DFT-r2SCAN gives WO₃ [Cmcm, orthorhombic] a C44 of 70.5 GPa, a C55 of 69.7 GPa and a C66 of 49.8 GPa. r2SCAN+U predicts that CaCoF6 [R-3] has an average spin moment per Co atom including induced moments of 1 μ_B. r2SCAN+rVV10 predicts that Sn6As2Te3S [C2/m] has a normalized first moment of the occupied As 4p projected density of states about EF of -3.18 eV, a per-atom electron population of the occupied Te(5s) states of 1.8, a normalized first moment of the occupied Te 5s projected density of states about EF of -11.46 eV, a per-atom electron population of the occupied Te(5p) states of 4.3, a normalized first moment of the occupied Te 5p projected density of states about EF of -3.03 eV and a per-atom electron population of the occupied S(3p) states of 4.6. DFT-r2SCAN gives Sr₃Cu₂Ga₄ [C2/m, monoclinic] (remark: metallic, and in good metals electrons carry most of the heat) a K/G of 2.19, a longitudinal sound velocity of 3.83 km/s, a speed of sound (transverse waves) of 2.04 km/s, a vm of 2.28 km/s, a T_Debye of 236 K and a minimum phonon thermal conductivity of 0.53 W/mK. DFT-r2SCAN gives RbSr₂BiO₅ [Immm, orthorhombic] a theoretical smallest direct gap including spin–orbit coupling (SOC) of 1.92 eV. r2SCAN+rVV10 gives RaCeCuS₃ [Cmcm, orthorhombic] an average atomic basin volume of radium from Bader analysis of 30.0 Å³, an average atomic basin volume of cerium from Bader analysis of 19.6 Å³, an average atomic basin volume of copper from Bader analysis of 14.0 Å³ and an average atomic basin volume of sulfur from Bader analysis of 29.1 Å³. r2SCAN+rVV10 gives Bi5S8 [F-43m] a shear modulus μ of 6.8 GPa, a Young's modulus E of 19.1 GPa, a transverse contraction ratio of 0.41, a volumetric mass density of 5.60 g cm⁻³, an incompressibility K of 36.2 GPa and an elastic anisotropy index Aᵁ of 0.03. r2SCAN+rVV10 predicts that Ti₂AsTe₆ [C2/m, monoclinic] has a per-atom electron population of the occupied Te(5s) states of 1.9, a normalized first moment of the occupied Te 5s projected density of states about EF of -10.88 eV, a per-atom electron population of the occupied Te(5p) states of 4.3 and a normalized first moment of the occupied Te 5p projected density of states about EF of -2.47 eV. r2SCAN+rVV10 gives C₁₃H₁₀BrClN₂PdS [P-1, triclinic] an average atomic basin volume of chlorine from Bader analysis of 31.4 Å³. r2SCAN+rVV10 gives TlSrHoCl6 [P-31c] an E_f of -2.42 eV atom⁻¹. DFT-HSE06 predicts that CrPaZrO₆ [P-31c, trigonal] has a magnitude of the largest Cr magnetic moment within atomic spheres of 2.57 μ_B. r2SCAN+SOC gives SrCaI₄ [P2/m, monoclinic] a spin splitting of the valence band of 0.00 meV, a spin-splitting parameter α of the valence band of 0.00 eV Å, a magnitude of the conduction-band spin splitting of 0.00 meV and a k-linear conduction-band spin-splitting coefficient of 0.00 eV Å. DFT-r2SCAN predicts that SrWNiP2 [I-4m2] has a zz component of the Sr electric-field-gradient tensor in its principal axis system of -4.10 ×10²¹ V/m², a Sr-site field-gradient asymmetry parameter of 0.00, an absolute value of the nuclear quadrupole coupling constant of strontium of 30.2 MHz, a highest ν_NQR(Sr) of 5.04 MHz, a zz component of the W electric-field-gradient tensor in its principal axis system of 11.6 ×10²¹ V/m² and a W-site field-gradient asymmetry parameter of 0.00. r2SCAN+U predicts that A-site-ordered perovskite LaCu₃Mn₄O₁₂ has a volume-normalized absorption cross section of a small nanosphere in water (400–700 nm) of 7.5 μm²/μm³ and a volume-normalized absorption cross section of a small nanosphere in water (700–1350 nm) of 4.6 μm²/μm³. DFT-r2SCAN predicts that HfMn₅ [F-43m, cubic] has a magnetic moment per atom of 0.00 Bohr magnetons per atom. DFT-r2SCAN predicts that Cu₃Ag₂Al₈ [Cmmm, orthorhombic] has a per-atom electron population of the occupied Cu(3d) states of 9.7, a normalized first moment of the occupied Cu 3d projected density of states about EF of -4.39 eV, a per-atom electron population of the occupied Ag(4d) states of 9.7, a normalized first moment of the occupied Ag 4d projected density of states about EF of -6.74 eV, a per-atom electron population of the occupied Al(3p) states of 2.3 and a normalized first moment of the occupied Al 3p projected density of states about EF of -3.92 eV. DFT-r2SCAN gives Ra₂NiN₂ [I4/mmm, tetragonal] a VB1–VB2 splitting in the spin channel of the VBM of 0.02 eV. DFT-r2SCAN predicts that LiCaNp₂O₈ [C2/m, monoclinic] has an electronic density of states N(EF) with SO coupling of 0.60 per eV per atom. DFT-r2SCAN gives Na₄NpO₄ [C2/m, monoclinic] an E_f of -2.22 eV atom⁻¹. r2SCAN+rVV10 predicts that CsLi₂SbI₆ [R-3, rhombohedral] has an E_f of -1.03 eV atom⁻¹. DFT-r2SCAN gives Ca₅Al₅Sn [P-6m2, hexagonal] a reflection dip wavelength λ_dip of 650 nm and a minimum reflectance of the dip of 53 %. DFT-r2SCAN predicts that Hf₃AsN [Cmcm, orthorhombic] has an optical dielectric constant (real part, 633 nm) of -0.97 and an imaginary permittivity ε″ at 633 nm of 20. DFT-HSE06 gives C₇H₉ClN₄O [P-1, triclinic] a theoretical bandgap of 4.20 eV. DFT-r2SCAN predicts that KSr₃Br₇ [C2/m, monoclinic] has a r2SCAN gap without SOC of 4.55 eV.